Calculated properties

Q: What does HSE give for the (100) surface of plutonium oxychloride (space group P4/nmm) (t_film = 7.9 Å)?
A: The E_vac − E_VBM is 4.6 eV.

Q: What does DFT-LDA give for an isolated sheet of CaMnCl₆ (space group C2) (layer number N = 1)?
A: The E_vac − E_VBM is 7.9 eV.

Q: What does r2SCAN+D3(BJ)-ATM give for the (001) surface of MgSi₂O₅ (space group Cmcm) (t_film = 14.4 Å)?
A: The E_vac − E_VBM is 7.6 eV.

Task: estimate the r2SCAN+D3(BJ) result for an isolated sheet of Ga₂SeS (space group Imm2) (2L).
Answer: E_vac − E_VBM 5.9 eV